First-principles data

| compound | case | functional | transverse strain in the plane [%] |
|---|---|---|---|
| HfZrSe2Te2 | atomically thin sheet, uniaxially strained by +6% along a shortest lattice vector | GGA-PBE | -1.176 |
| HfZrSe4 | atomically thin sheet, uniaxial strain ε_yy = -2.4%, y in-plane and ⊥ shortest lattice vector | GGA-PBEsol | 0.525 |
| As2S3 | sheet, -2% uniaxial strain in its plane, at right angles to a shortest lattice vector | GGA-PBEsol | 2.219 |
| W2S3Se | atomically thin sheet, uniaxially strained by -1.5% along a shortest lattice vector | LDA | 0.287 |
| As2Se3 | sheet, +1.2% uniaxial strain in its plane, at right angles to a shortest lattice vector | GGA-PBE | -0.168 |
| WMoS4 | atomically thin sheet, uniaxial strain ε_yy = +2%, y in-plane and ⊥ shortest lattice vector | GGA-PBEsol | -0.405 |
| Sn2SSe | sheet, +1.6% uniaxial strain in its plane, at right angles to a shortest lattice vector | GGA-PBE | -0.615 |
| YCI | atomically thin sheet, uniaxially strained by +1% along a shortest lattice vector | GGA-PBE | -0.151 |
| Bi2Br3I3 | atomically thin sheet, uniaxial strain ε_yy = +1.2%, y in-plane and ⊥ shortest lattice vector | GGA-PBE | -0.503 |
| SnGeSe2 | atomically thin sheet, uniaxially strained by +1% along a shortest lattice vector | GGA-PBE | -0.916 |
| WVSe2Te2 | atomically thin sheet, uniaxially strained by +1.5% along a shortest lattice vector | GGA-PBEsol | -0.286 |
| TaMoSe4 | sheet, +3% uniaxial strain in its plane, at right angles to a shortest lattice vector | GGA-PBE | -0.650 |
| WMoSe4 | atomically thin sheet, uniaxial strain ε_yy = +0.75%, y in-plane and ⊥ shortest lattice vector | GGA-PBE | -0.150 |
| HfZrS4 | atomically thin sheet, uniaxially strained by +2.4% along a shortest lattice vector | GGA-PBE | -0.462 |
| Mo2SSe3 | atomically thin sheet, uniaxial strain ε_yy = +2%, y in-plane and ⊥ shortest lattice vector | GGA-PBEsol | -0.406 |
| Hf2ZrTaSe8 | atomically thin sheet, uniaxial strain ε_yy = -0.5%, y in-plane and ⊥ shortest lattice vector | GGA-PBEsol | 0.098 |